Calculated properties

compound	case	method	remark	result
step in which adsorbed CH3NC and adsorbed O react to give adsorbed CH2NC and adsorbed OH on W(110)	-	optB88-vdW//rev-vdW-DF2	not checked against measurements	reaction energy for separately adsorbed reactants and products 1.34 eV
amorphous SiO2 with 4.1 OH per nm²	reaction O-H* + Ru(EtCp)2 → O-Ru(EtCp)* + EtCpH (Ru(EtCp)2 = bis(ethylcyclopentadienyl)ruthenium) at a full inhibitor layer of CF3COOH (bound by CF3COOH + OH* → C2O2F3* + H2O; 3.4 per nm²), less one molecule per cell,, 1.45 nm² cell	ωB97M-V//r2SCAN+rVV10	not checked against measurements; one patch of a glass that a learned potential made; the slab has a lower form	energy of the adsorbed products relative to the separated reactants 1.20 eV
dissociation of SiHN(C(CH3)(NCH3))(CH3)* into Me-amd* and SiH* on Ru(0001)	Me-amd: N,N'-dimethylacetamidinate	rev-vdW-DF2	not checked against measurements	reaction energy for separately adsorbed reactants and products -0.12 eV
Si(100)(2×1)-H, one H atop each dimer atom	etch step (*Si)SiH3 + *Si-H → *Si-*Si + SiH4(g), where the two that stay were already bonded before the step (SiH4 leaving, with a neighbour's H; once the site has reacted with 2 H2), 1.18 nm² surface cell	HSE06-D3(BJ)//r2SCAN+rVV10 with a CCSD(T) cluster correction	r2SCAN+rVV10 missed its lab check on desorption	reaction energy including product desorption 1.80 eV